Calculated properties

According to ωB97M-V//ωB97X-D3(BJ), the reaction RuO<sub>2</sub>H<sub>2</sub>(g) + e⁻ → Ru(O)H<sub>2</sub>⁺(g, rearranged) + O⁻(g) + e⁻ (remark: not checked against measurements; unsure, as CCSD(T) disagrees) has a thermochemical threshold E<sub>th</sub>(0 K) of 11.46 eV.